First-principles data

With GGA-PBEsol, we obtain for Cu2GaAlO4 in C2/m a V/N of 10.4 Å³ per atom.